When nickel(II) dichromate in C2 (element: Li) is calculated with r2SCAN+U, the mean binding energy of lithium atoms occupying interstitial voids is 3.42 eV/atom, the mean lithium intercalation potential is 3.42 V, the volumetric strain ΔV/V0 due to filling with Li is -2.3 %, the number of Li atoms inserted per formula unit is 1 and the ΔE vs. competing phases (Li-filled host) is 88 meV per atom. When CrBrF2 in I4_1/amd is calculated with r2SCAN+U, the net magnetization is 0.00 Bohr magnetons per atom. When Cs2LiPO4 in Cmc2_1 is calculated with DFT-HSE06, the formation energy is -2.32 eV/atom. When BaTi(BO3)2 in P63/m (no spin) is calculated with r2SCAN+rVV10, the bulk modulus K is 112 GPa.